Computed values

MnP-type PdGe [Pnma], (110) surface, 6.1 Å film | DFT-r2SCAN | average nearest-neighbor distance: 2.420 Å | distance between the top and bottom atomic planes of the slab: 5.557 Å | smallest interatomic separation: 2.362 Å
delafossite YCuO2 [R-3m], Sc substituting for Cu, 1 in 7 | DFT-PBEsol | substitutional energy: -1.64 eV